Computed values

CH3CCHC(CH2)O(ads) → CH3CCHCCH2(ads) + O(ads) on CoAl(110) with mixed Al/Co termination was studied in RPBE//rev-vdW-DF2 (remark: not checked against measurements), where its surface reaction energy ΔE, each adsorbate in its own cell equals -0.67 eV.